| formula | space group | system | theory | result |
|---|---|---|---|---|
| tetragonal cesium rubidium bismuth oxide CsRb2BiO4 | I-42m | - | DFT-PBEsol | heat of formation -1.2 eV atom⁻¹ |
| monoclinic tin rhenium telluride SnReTe4 | P2/m | - | r2SCAN+rVV10 | average nearest-neighbor distance at the 3-coordinate Te site 2.847 Å |
| CsCl-type neptunium arsenide | Pm-3m | - | PET-OMat-S (machine-learned potential) | heat of formation -0.6 eV atom⁻¹ |
| tetragonal intermetallic IrNi3Cu4 | I4/mmm | at 15 GPa | DFT-PBEsol | density of states within about 0.2 eV of the Fermi energy 1.329 states/eV per atom; spin polarisation near the Fermi level -36.66 %; largest on-site spin moment 0.402 μB |